r2SCAN gives FeMnB2 in Pmn21 a mean Mn Bader volume of 8.8 Å3, a mean Fe Bader volume of 9.0 Å3 and a mean B Bader volume of 7.6 Å3.
r2SCAN gives BaSrCr2O8 in R-3 a mean Ba Bader volume of 23.6 Å3, a mean Sr Bader volume of 17.6 Å3, a mean Cr Bader volume of 7.1 Å3 and a mean O Bader volume of 16.0 Å3.
r2SCAN gives MgBa4 in Cmme a mean Ba Bader volume of 55.9 Å3 and a mean Mg Bader volume of 60.4 Å3.
r2SCAN+U+rVV10 predicts that Fe2CsCl6 in C2 has a mean Cs Bader volume of 38.8 Å3, a mean Fe Bader volume of 12.5 Å3 and a mean Cl Bader volume of 33.8 Å3.
r2SCAN predicts that Ga9Cu2Sc3 in Immm has a mean Sc Bader volume of 12.2 Å3, a mean Cu Bader volume of 14.8 Å3 and a mean Ga Bader volume of 18.2 Å3.
r2SCAN gives IrF3 in R-3c a mean Ir Bader volume of 13.6 Å3 and a mean F Bader volume of 11.6 Å3.
r2SCAN predicts that Ta2V3Si4 in P21/c has a mean Ta Bader volume of 14.6 Å3, a mean V Bader volume of 10.1 Å3 and a mean Si Bader volume of 16.2 Å3.
r2SCAN predicts that In2Au2Mg5 in Cmce has a mean Mg Bader volume of 7.3 Å3, a mean Au Bader volume of 37.8 Å3 and a mean In Bader volume of 42.8 Å3.
r2SCAN predicts that Hf2VFeAl2 in Amm2 has a mean Hf Bader volume of 16.3 Å3, a mean V Bader volume of 14.9 Å3, a mean Fe Bader volume of 19.6 Å3 and a mean Al Bader volume of 15.5 Å3.
r2SCAN gives ZnCuYGe2 in I-4m2 a mean Y Bader volume of 16.3 Å3, a mean Cu Bader volume of 14.8 Å3, a mean Zn Bader volume of 14.3 Å3 and a mean Ge Bader volume of 21.1 Å3.
r2SCAN gives CuRh2Ni5 in I4/mmm a mean Ni Bader volume of 10.8 Å3, a mean Rh Bader volume of 14.0 Å3 and a mean Cu Bader volume of 10.9 Å3.
r2SCAN+U gives HfPtMnO6 in P42nm a mean Mn Bader volume of 6.8 Å3, a mean Pt Bader volume of 12.5 Å3, a mean Hf Bader volume of 9.7 Å3 and a mean O Bader volume of 11.6 Å3.